1. Y<sub>2</sub>Mo<sub>2</sub>O<sub>7</sub> (#88): r2SCAN+U calculated density 5.86 g cm⁻³, signed distance to the hull of all other phases (positive above) -24 meV atom⁻¹
2. Li<sub>2</sub>WTcO<sub>6</sub> (#146): r2SCAN+U calculated density 6.44 g cm⁻³